DFT results

According to DFT (r2SCAN), Pt₂Ni₁₃ (P1̄, triclinic) has an energy of formation of 0.04 eV per atom.
According to HSEsol, Sn₂₄CuPb₇Te₃₂ (Cm, monoclinic) has an energy of formation of -0.30 eV per atom.